Formula & Symmetry & System & Functional & Remark & Result & measured \\
\hline
amorphous In-Ga-Zn-O (In:Ga:Zn = 4:1:1) & - & O atom (neighbours Ga at 1.96 Å (which has 4 O), In at 2.11 Å (5 O), In at 2.16 Å (5 O), In at 2.65 Å (6 O); 1.96 Å from the defect) at an O vacancy (charge +2; the missing O was bonded to 3 In and 1 Ga; nearest metals In at 2.2 Å, In at 2.3 Å, In at 2.4 Å, Ga at 2.4 Å and In at 3.1 Å) & HSE06 ΔSCF on r2SCAN geometries & not checked against measurements; a learned potential made the glass; without the cell's charged background, about 0.2 eV higher per unit of positive charge & core-level O 1s binding-energy shift (relative to its element's mean in the defect-free film) 0.69 eV & - \\
dissociative electron attachment to gas-phase WCl$_{2}$Br$_{3}$ yielding Cl⁻ and WClBr$_{3}$ & - & - & ωB97M-V//ωB97X-D3(BJ) & not checked against measurements & thermochemical threshold energy at 0 K -1.02 eV & - \\
Br/Si(100), coverage 5.1 Br nm⁻², adsorbed on the clean p(2×2) buckled-dimer reconstruction & - & removal of one surface atom as SiBr4(g), lateral cell area of 1.18 nm² & RPBE//r2SCAN+rVV10 & not checked against measurements; an upper bound & removal energy (at the easiest site found, with any ligands taken from the surface) 4.62 eV & - \\
gas-phase dissociative electron attachment e⁻ + SiCl2(SMe) → SiCl(SMe)⁻ + Cl & - & - & CCSD(T)//ωB97X-D3(BJ) & not checked against measurements & thermochemical threshold energy at 0 K 1.85 eV & - \\
Al$_{3}$Sc & Pm-3m & randomly distributed H interstitials, 5.8 for every 100 lattice sites, starting position chosen with an ML potential & r2SCAN on PBEsol geometries & the interstitials may not be on their most stable site & density of states at the Fermi level 0.30 states/(eV atom) & - \\
Ru6 adsorbed on NH$_{2}$-terminated α-cristobalite SiO$_{2}$(101) with 4.9 groups per nm² & - & best structure from the search, no reaction with the substrate & rev-vdW-DF2 & the same calculation in r2SCAN+rVV10 missed its lab check; may include a change of the surface itself; rests on an intact structure that is metastable against reacting with the surface; the surface is metastable, as it has a lower form & energy to split into adsorbed clusters of 3 and 3 atoms 6.14 eV & - \\
stack of nitrided SiO2 on Si(001) & - & at interface 1 & HSE06 & one small model of the interface; this method missed its lab check & valence band offset (VBM of Si less that of amorphous SiO2) 3.81 eV; conduction band offset (CBM of amorphous SiO2 less that of Si) 2.53 eV & - \\
slab model of the antipolar orthorhombic Pbca ZrO$_{2}$ (100) surface (free-standing, 6 cation layers) & - & orientation given for a 10.1 × 5.3 × 5.1 Å bulk cell, top and bottom each with 1 × (O exchanged for 2 Cl) per 27 Å² & r2SCAN+rVV10 & not checked against measurements; the k-mesh can miss a band edge & electron affinity (from the bulk band edge, mean of both faces) 4.67 eV & - \\
an O vacancy with added 2 H near the interface of amorphous HfO2 on amorphous InGaZn4O7 & - & 0.6 Å into the amorphous InGaZn4O7 from interface 1 & HISS & one site in one model; not checked against measurements & binding energy (positive if bound) relative to 2 free H atoms (charge +1 before and after) 3.98 eV; binding energy (positive if bound) relative to 2 free H atoms (charge 0 before and after) 4.76 eV & - \\
S substituting for Si at the coincidence interface of tetragonal WSi2(110) with Ta-terminated WC-type TaN(0001) & - & one solute atom per 0.71 nm², matched at 4:9 surface cells, rotated by 0.2°, TaN strained by 3.1% and 2.3% & r2SCAN & not checked against measurements; an idealized interface, with no sites tried inside the TaN; the host has moments that may be an artifact; the conductor would break within itself first & free-surface segregation energy from a substitutional site in bulk WSi2 (negative if bound) (solute on the WSi2 fracture surface) -3.23 eV & - \\
gas-phase reaction Ru(cyclo[CHCHCHCHN])(EtCp) + Si(NH2)4 → Ru(NHSi(NH2)3)(EtCp) + cyclo[CHCHCHCHNH] & - & second reactant: a molecular model of an amino group; surface modeled: silicon nitride & ωB97X-D3(BJ) & - & H-N distance (new bond in the second product) 1.00 Å; H-N Mayer bond order (new bond in the second product) 0.99 & - \\
SiH$_{2}$N(CH$_{3}$)$_{2}$(a) → SiHN(CH$_{3}$)$_{2}$(a) + H(a) on the Mo(110) facet & - & - & RPBE//rev-vdW-DF2 & - & activation barrier from the adsorbed reactant 0.20 eV & - \\
a-Si$_{3}$N$_{4}$ (4.3 NH$_{2}$/nm², 4.3 NH/nm²) after the reaction N-H* + MoO$_{2}$Br$_{2}$ → N-MoO$_{2}$Br* + HBr & - & reaction MoO2Br* + H2 → MoHO2* + HBr, 1.16 nm² supercell, gas pressure 10 Pa & transition-state theory on HSE06-D3(BJ)//r2SCAN+rVV10 & not checked against measurements; its edge-sharing tetrahedra may be unusually reactive; one patch of a glass that a learned potential made; the precursor's own reaction is doubtful; the slab has a lower form & Arrhenius activation energy of the reaction from the adsorbed state (250 °C) 1.12 eV; log10 of the rate constant of the reaction from the adsorbed state in s⁻¹ (250 °C) -0.8; log10 of the reaction probability per collision (250 °C) -13.3 & - \\
cyclo[CH$_{2}$CH$_{2}$CHCHCH$_{2}$CHCHCH]* + O* → cyclo[CCH$_{2}$CH$_{2}$CHCHCH$_{2}$CHCH]* + OH* on Rh(211) & - & - & r2SCAN+rVV10//rev-vdW-DF2 & the same calculation in rev-vdW-DF2 missed its lab check; the slab's lower magnetic state isn't used & activation barrier from the separately adsorbed reactants 1.18 eV & - \\
cubic diamond (C) & - & Cd substitutional (Cd$_{\mathrm{C}}$), 1E20 defects/cc, defect charge -2, free-carrier scattering off & PBEsol (partly with r2SCAN force constants) + T-matrix and Boltzmann transport & the same calculation in r2SCAN missed its lab check on dopants that give free carriers; from a small supercell, whose images affect the defect strongly & lattice thermal conductivity at 300 K (free paths limited by boundaries to 20 nm) 62.5 W/(m K); lattice thermal conductivity at 300 K (free paths limited by boundaries to 100 nm) 164 W/(m K); lattice thermal conductivity at 300 K (free paths limited by boundaries to 1000 nm) 293 W/(m K) & - \\
freestanding HfO$_{2}$ membrane with (101) faces and 5 cation layers, derived from the tetragonal P42/nmc polymorph & - & orientation given for a 3.6 × 3.6 × 5.2 Å bulk cell, top and bottom each with 4 × (O exchanged for 2 F) per 45 Å² & r2SCAN on r2SCAN+rVV10 geometries & not checked against measurements; it may have no barrier to the lower form; only metastable & surface energy (mean of both faces, relative to the crystal and free HF and H2O at 0 K) -1.1 J/m²; energy relative to the bulk monoclinic (P21/c) phase and free HF and H2O at 0 K -169.6 meV per cation; energy change from the bare film (per O replaced by 2 F, taking up HF and giving off H2O, negative if favorable) -1.711 eV; magnitude of the difference between its faces' vacuum levels 0.00 eV & - \\
gaseous SbH2Et & - & name: ethyldihydridoantimony & ωB97M-V//ωB97X-D3(BJ) & - & Sb 5p share of the orbital emptied by vertical ionization 62 %; C 2p share of the orbital emptied by vertical ionization 15 %; Sb 5s share of the orbital emptied by vertical ionization 13 %; H 1s share of the orbital emptied by vertical ionization 8 %; root-mean-square radius of the orbital emptied by vertical ionization 1.9 Å & - \\
CoSi & P213 & (310) surface, outer planes as cut: Co/Si/Si/Co at depths of 0.0/0.1/0.3/0.5 Å & optB88-vdW//rev-vdW-DF2 & not checked against measurements & work function 5.0 eV & CoSi (P213): work function 4.87 eV (polycrystal) \\
gas-phase reaction CuH → Cu + H & - & - & PBE0-D3(BJ) & not checked against measurements & bond dissociation enthalpy at 298 K 253.1 kJ/mol; reaction entropy at 298 K and 1 bar 85 J/(mol K) & - \\
antipolar ZrO$_{2}$ (orthorhombic, Pbca, No. 61) with site occupancies of 3.12% Ta (cation) and 1.56% N (anion) & - & stress-free, Zr$_{31}$TaO$_{63}$N SQS supercell, one configuration & r2SCAN+rVV10 & - & effective coordination number of O 3.4; mean bond length of O 2.145 Å & - \\
gas-phase reaction CHF3 → CHF2 + F & - & - & CCSD(T)//PBE0-D3(BJ) & not checked against measurements & reaction enthalpy at 298 K 527.9 kJ/mol & - \\
the gas-phase dissociation ZnMe(SiH3) → ZnMe + SiH3 & - & - & ωB97M-V//ωB97X-D3(BJ) & not checked against measurements & bond dissociation energy at 0 K 3.03 eV & - \\
a Si vacancy near the interface of pseudomorphic Si0.75Ge0.25 on Si(001) & - & 2.1 Å into the Si0.75Ge0.25 from interface 1, at a site bonded to 4 Si & TASK & one site in one model; a nearby site is lower; a lower state of another sort isn't counted; the same calculation in HSE06 missed its lab check & transition level above valence band of Si0.75Ge0.25 (0/-1) 0.43 eV & - \\
gas-phase reaction AlH2I → AlH + HI & - & - & transition-state theory on ωB97M(2)//ωB97M-V with Lindemann falloff & the same calculation in ωB97M-V missed its lab check on main-group rates & log10 of the rate constant in s⁻¹ (300 °C, in 100 Pa of N2) -12.7 & - \\